DFT results

formula  space group  system  theory  remark  result
nickel disilicide (NiSi2)  I4/mmm  substitutional Al impurity at the Ni site, 1-in-8 doping, with -0.75% equibiaxial strain parallel to (001)  WC  doubtful: it includes the strain energy of another functional's geometry  substitutional energy 3.05 eV
LaCu3P2  C2/m  (100) surface, 13.2 Å film  MACE-MPA-0 (machine-learned potential)  -  surface energy per unit area 1.29 J m-2
RuSnSe  P21/c  -  r²SCAN  -  N(E) within ~0.4 eV of EF 0.704 states/eV per atom
chalcopyrite silver aluminum disulfide  -  substitutional B impurity at the Al site, 1/10 substitution  r2SCAN+D3(BJ)-ATM  -  substitutional energy 2.46 eV
Ir4Rh4Ni  I4/mmm  -  GGA-PBEsol  -  stiffness matrix element C33 508.9 GPa; stiffness matrix element C44 224.0 GPa; VRH Poisson's ratio 0.265; polycrystalline longitudinal sound velocity 5.811 km/s; S-wave velocity of the polycrystalline material 3.286 km/s; θD from elastic constants 457.8 K
LuVO3(001) slab  Pnma  5.1 Å thick layer  GGA-PBEsol  -  magnetization M 0.40 μB/atom
tungsten telluride (WTe2)  P-6m2  ultrathin sheet, 3 layers thick  HISS  -  electron effective mass 0.26 m0
Ta3Pd(100) slab  Cmmm  10.3 Å thick layer  mTASK  -  N(E) within ~0.2 eV of EF 0.859 states/eV per atom
ordered Zn0.75Cd0.25S0.25Se0.25Te0.5  Amm2  -  GGA-PBEsol  -  electron effective mass 0.09 m0
MnFe5Ni  R3m  -  r²SCAN  -  N(E) within ~0.4 eV of EF 0.804 states/eV per atom; degree of spin polarisation around EF -59.58 %; maximum atom-resolved spin moment 3.320 μB
MnAlSi  I4mm  (110) surface, 6.4 Å film  vdW-DF-C09  -  workfunction 4.41 eV
SrIrCoSi2(100) slab  I-4m2  8.0 Å thick layer  r²SCAN  -  mean nearest-neighbour (NN) spacing 2.425 Å; film thickness (nucleus to nucleus) 6.704 Å; minimum atomic pair distance r_min 2.188 Å
Au5Cu4Ge  P4/mmm  -  r²SCAN  without LO-TO splitting  highest-frequency Γ mode without LO–TO splitting 176 cm-1
In4N2PAs  P3m1  neutral N-on-P antisite, 32-atom cell  r²SCAN  -  mean outward displacement of first-shell atoms from the defect site -0.265 Å; largest displacement of a host atom 0.490 Å
Pd4Si(101) slab  P4/nbm  9.1 Å thick layer  MS-B86bl  -  theoretical energy gap 0.00 eV
Ta3Al(001) slab  Cmcm  7.0 Å thick layer  r²SCAN  -  workfunction 4.79 eV
Ni5Si3  P63/mcm  substitutional Fe impurity at the Ni site (8-fold site), 1/20 substitution  optB88-vdW  doubtful: it includes the strain energy of another functional's geometry  substitutional energy 0.16 eV
Sc5Pd4Si6  C2/m  neutral O interstitial defect, 30-atom supercell  GGA-PBEsol  -  N(E) within ~0.4 eV of EF 0.360 states/eV per atom
MoSi2-type Cr2Al  -  substitutional Ir impurity at the Al site, 1/9 substitution  DFT-LDA  -  N(E) within ~0.4 eV of EF 0.877 states/eV per atom
Mg2LaPt(010) slab  Cmcm  5.2 Å thick layer  HSE  doubtful  N(E) within ~0.2 eV of EF 0.581 states/eV per atom
Mg4Pt2AgPd5  C2/m  -  r²SCAN  -  ρ_calc 9.960 g cm⁻³; mean nearest-neighbour (NN) spacing 2.729 Å; a 7.981 Å; b-axis lattice constant 7.761 Å; unit-cell edge length c 6.388 Å; lattice parameter β (conventional cell) 108.2 °
Ta4Ir5Zn  P4/mmm  neutral Zn-on-Ta antisite (site 2 of 2), 40-atom supercell  r²SCAN  -  mean outward displacement of first-shell atoms from the defect site -0.047 Å; largest displacement of a host atom 0.091 Å
Fe5Pt3PdNi(110) slab  P4mm  5.6 Å thick layer  r²SCAN  -  N(E) within ~0.2 eV of EF 0.699 states/eV per atom; degree of spin polarisation around EF -57.42 %; maximum atom-resolved spin moment 3.502 μB
Zr6C2O  Pnnm  -  SevenNet-l3i5 (machine-learned potential)  -  mean atomic volume 16.7 Å^3/atom
Ba2GeO2S2(010) slab  P21/m  9.2 Å thick layer  GGA-PBEsol  -  surface energy per unit area 0.48 J m-2
Zr6Mn7  R-3m  (10-11) surface, 8.4 Å film  HISS  -  theoretical energy gap 0.00 eV
YCo2Ga2(100) slab  P4/nmm  4.0 Å thick layer  GGA-PBEsol  -  mean nearest-neighbour (NN) spacing 2.358 Å; film thickness (nucleus to nucleus) 2.963 Å; minimum atomic pair distance r_min 2.207 Å
AgSn5Sb4(100) slab  I4/mmm  9.0 Å thick layer  GGA-PBEsol  -  N(E) within ~0.2 eV of EF 0.570 states/eV per atom
Ba2AuCu(11-20) slab  R3m  4.5 Å thick layer  HSE  -  N(E) within ~0.2 eV of EF 0.404 states/eV per atom
Hf3MnN  Cmcm  neutral missing N atom, 30-atom supercell  r²SCAN  -  N(E) within ~0.4 eV of EF 0.759 states/eV per atom
TiCuAl2  R-3m  -  GGA-PBEsol  -  B0 106 GPa
WCo5(10-10) slab  P-62m  11.3 Å thick layer  HSE  -  theoretical energy gap 0.00 eV